| formula | case | theory | remark | largest Ti-N bond length inside the adsorbate [Å] | largest C-N bond length inside the adsorbate [Å] | largest Ti-Cl bond length inside the adsorbate [Å] |
|---|---|---|---|---|---|---|
| Ti(N(CH3)2)2Cl2 adsorbed on Al-terminated γ-TiAl(110) precovered with 7.3 CH3 per nm² | simulation cell of 1.37 nm² in the surface plane | rev-vdW-DF2 | the surface itself rearranges; the layer rearranges into a lower form than its reference; an adsorbed state may be short-lived | 1.88 | 1.46 | 2.25 |